Computed values

PdTe₂ (P-3m1), neutral B in an interstitial position (Bᵢ), supercell size: 27 atoms, chemical potential limit: Te-rich by MACE-MPA-0 (machine-learned potential) → formation energy 1.92 eV
Zn₆S₄SeTe (P3m1), neutral Zn-site vacancy (V_Zn) (site 3 of 6), 36 atoms per supercell, pure elements as reference by r2SCAN+D3(BJ) (remark: doubtful: it includes the strain energy of another functional's geometry) → formation energy 3.25 eV
Mg₃Zn₃S₅Se (P3m1), neutral S-site vacancy (V_S) (site 3 of 5), 36 atoms per supercell, pure elements as reference by DFT-r2SCAN → formation energy 4.71 eV
PtSeTe (P3m1), neutral Te vacancy, 27-atom cell, from the pure elements by DFT-PBE → formation energy 1.57 eV
GaSb, neutral Sb-site vacancy (V_Sb), supercell size: 32 atoms, chemical potential limit: Sb-rich by DFT-r2SCAN (remark: doubtful) → formation energy 3.19 eV
CuInSe2 (P-4m2), neutral He interstitial, 32-atom cell, from the pure elements by PET-OMat-S (machine-learned potential) → formation energy 0.60 eV
ZrSnS₄ (Imma), neutral Sn antisite on the S site (Sn_S) (next to 2 Sn and 1 Zr), 24 atoms per supercell, pure elements as reference by DFT-PBE (remark: doubtful: it includes the strain energy of another functional's geometry) → formation energy -0.34 eV
ZrMoS4 (Pmma), neutral S-on-Mo antisite, 24-atom cell, from the pure elements by rSCAN (remark: doubtful: it includes the strain energy of another functional's geometry) → formation energy 4.21 eV